{"compound": "4H-silicon carbide", "system": "S–Si complex (S_C–Si_C), 4H polytype, charge 0, on the C site with 4 Si at 1.88 to 1.90 Å and the C site with 4 Si at 1.89 Å, atom: S with 4 Si at 2.14 to 2.46 Å, part of the defect", "method": "PBEsol ΔSCF on r2SCAN geometries", "remark": "such values missed their lab check, which had only other elements", "S 2p core-level binding energy shift relative to substitutional S on the C site in charge state +2 [eV]": -1.36}
{"compound": "reaction Ir(EtCp)(cod)* → Ir(cyclo[C(CHCH3)CHCHCHCH])(cod)* + H* on Ir(111) precovered with 3.7 CO per nm²", "system": "1.61 nm² cell, cod: 1,5-cyclooctadiene", "method": "RPBE//rev-vdW-DF2", "remark": "the reactant is unbound in this method, so this means little", "activation barrier relative to the adsorbed reactant [eV]": 0.55}